Simulation summary

When an H atom (neighbours Zn at 1.70 Å (which has 3 O), Zn at 1.89 Å (2 O); nearest O at 2.78 and 2.85 Å) at an O vacancy holding one H (charge -1; as H on metal; the missing O was bonded to 1 In and 3 Zn; nearest metals Zn at 1.5 Å, Zn at 1.9 Å, In at 2.2 Å, Zn at 2.7 Å and Zn at 2.9 Å) in amorphous In-Zn oxide (In:Zn = 1:3) is calculated with LAK on r2SCAN geometries (remark: such values missed their lab check, which had only other elements; a learned potential made the glass; it may ionize in a larger cell; metals trap two of the electrons, and in HSE06 such forms are almost never as stable as charge +1), the quadrupole coupling C_Q of ²H is 0.054 MHz and the field-gradient asymmetry η is 0.20.
When (110) cleavage of V in Im3̄m, No. 229 (split where the atomic layer spacing is 2.11 Å) is calculated with DFT (r2SCAN) (remark: r2SCAN probably overstates the clean faces' magnetism), the rigid separation energy (at a rigid opening of 0.15 Å) is 0.076 J/m², the rigid separation energy (at a rigid opening of 0.3 Å) is 0.305 J/m², the rigid separation energy (at a rigid opening of 0.45 Å) is 0.656 J/m², the rigid separation energy (at a rigid opening of 0.6 Å) is 1.077 J/m², the rigid separation energy (at a rigid opening of 0.8 Å) is 1.686 J/m² and the rigid separation energy (at a rigid opening of 1.05 Å) is 2.409 J/m².